Calculated properties

[r2SCAN+rVV10] U2OSe2 [P212121], anion: Se: ΔE_rxn for hydrolytic decomposition yielding H2Se = -0.25 eV per H₂O
[PBE] orthorhombic K3MnO4 [No. 31]: formation energy from the elements = -1.70 eV per atom
[PBE0] Co2O(PO4) [C2/c]: magnetic moment per atom = 0.00 μB/atom
[r2SCAN+rVV10] triclinic AgCl6S2 [No. 2]: formation energy from the elements = -0.38 eV per atom
[r2SCAN+rVV10] tetragonal Cl2O5Sc2Sr3 [No. 139]: formation energy from the elements = -3.44 eV per atom
[r2SCAN] rhombohedral Mg2O6ReV [No. 146]: magnetic moment per atom = 0.00 μB/atom
[PBE] BC [P63mc]: formation energy from the elements = 0.50 eV per atom
[r2SCAN] tetragonal GaPt2V [No. 139]: formation energy from the elements = -0.66 eV per atom